First-principles data

DFT (r2SCAN) predicts that an O atom (bonded to 3 In and 1 Zn; 2.59 Å from the defect) at an O vacancy holding two H (charge +2; as one H on metal and a hydroxyl; the missing O was bonded to 4 In; nearest metals In at 2.3 Å, In at 2.3 Å, In at 2.3 Å, In at 2.6 Å and Ga at 3.6 Å) in low-density amorphous InGaZnO4 (5.53 g/cm³) (remark: such values missed their lab check; a learned potential made the glass) has a ¹⁷O quadrupole coupling C_Q (eQV_zz/h) of -2.24 MHz and an asymmetry η_Q of the quadrupole coupling tensor of 0.59.